Simulation summary

[DFT (r2SCAN)] trigonal barium strontium oxide BaSr2O3 (space group P-3m1): shear modulus = 50 GPa, Young's modulus = 126 GPa
[diffusion Monte Carlo on cohesion (with LDA's fixed nodes, against r²SCAN)] orthorhombic calcium aluminum antimonide Ca3AlSb3 (space group Pnma): correction by diffusion Monte Carlo to the cohesive energy = -0.16 eV per atom
[DFT (r2SCAN)] rhombohedral Cr2Se3: shear modulus = 42 GPa, Young's modulus = 104 GPa
[DFT (r2SCAN)] tetragonal Hf-Ni compound Hf2Ni (space group I4/mcm), (312)-oriented surface, spin polarisation off: surface energy = 2.07 J/m²
[DFT (r2SCAN)] monoclinic zirconium titanium carbide ZrTiC (space group C2/m), (31-1)-oriented surface: work function = 3.65 eV
[derived from DFT (r²SCAN)] LiHo3GeS7 (space group P63) (remark: 4f levels left out): band gap of the r2SCAN run from which G0W0 starts = 2.43 eV
[DFT (r2SCAN)] Rb3BP2 (space group C2/c): magnetic moment = 0.00 μB per atom
[DFT (r2SCAN)] K10Co4O9 (space group P1): volume = 18.9 Å³ per atom
[DFT (r2SCAN)] orthorhombic cobalt copper germanide Co2CuGe2 (space group Pmma), (013)-oriented surface: work function = 4.70 eV
[DFT (r2SCAN)] tetragonal Ti-W-Bi compound Ti4WBi2 (space group I4/mcm): formation energy = -0.15 eV per atom
[DFT (r2SCAN)] tetragonal copper magnesium aluminum selenide CuMg2AlSe4 (space group I-42m): volume = 23.9 Å³ per atom
[DFT (r2SCAN)] monoclinic NiCo2Se4 (space group C2/m): bulk modulus = 80 GPa
[DFT (r2SCAN)] orthorhombic YBO3 (space group Cmcm), (110)-oriented surface: ionization energy = 6.37 eV
[the RPA on a reaction (on r²SCAN's orbitals)] rhombohedral Y-Ir compound YIr3 (space group R-3m): energy to give off solid Y by the RPA = 2.45 eV per Y atom
[DFT (r2SCAN)] monoclinic lead mercury oxide PbHg2O4 (space group C2/m): density = 10.18 g/cm³, energy above competing phases = 27 meV/atom, cohesive energy = 2.78 eV/atom
[DFT (r2SCAN)] GdNiO3 (space group Pnma), (121) surface: surface energy = 1.39 J/m²